Q: What does r2SCAN give for CsLaSe2 (space group R-3m)?
A: The bulk modulus B_0 is 34 GPa.